Simulation summary

Crystal; Space group; System; Functional; Lowest optical phonon at the zone centre (negative if imaginary) [cm⁻¹]
Cs2LiAlCl6; Fm-3m; +2.25% biaxial strain in the (111) plane, other dimensions held; vdW-DF-cx; 58.58